Within rev-vdW-DF2 on r2SCAN+rVV10 geometries, one N2 molecule in a-HfO2 (at one cell's bottleneck, in a ring of 4 Hf and 4 O atoms, centred 1.88 Å from the nearest atom of the undisturbed glass, closest contact N to O 2.24 Å) (remark: not checked against measurements; a learned potential made the glass; bonds of the glass change; for the intact gas, which may also react with the glass; a lower path may be missing) is found to have an E_a for permeation (highest transition state on the easiest route through the glass vs. the free gas) of 4.13 eV and an energy barrier for diffusion along the easiest path through the glass (highest point minus lowest-energy site) of 2.66 eV.